{"compound": "amorphous multicomponent oxide with In, Ga and Zn cations in a mole ratio of 2:3:1", "system": "O atom (bonded to 1 In and 2 Ga at 1.82 to 2.17 Å), defect-free, melt-quenched sample 6", "method": "HSE06 on r²SCAN geometries", "remark": "such values missed their lab check; a learned potential made the glass", "C_Q (e²qQ/h) of ¹⁷O [MHz]": 5.09}
{"compound": "low-density amorphous InGaZnO4 (4.75 g/cm³)", "system": "O atom (bonded to 2 In and 2 Zn; 3.69 Å from the defect) at an O vacancy with one H 4.3 Å away (charge +1; as H on metal; the missing O was bonded to 2 In and 1 Ga; the metals nearest to the vacant site are Ga at 1.9 Å, In at 2.4 Å, In at 2.9 Å, Zn at 3.3 Å and Zn at 4.0 Å)", "method": "HSE06 on r²SCAN geometries", "remark": "such values missed their lab check; a learned potential made the glass", "C_Q (e²qQ/h) of ¹⁷O [MHz]": -2.77}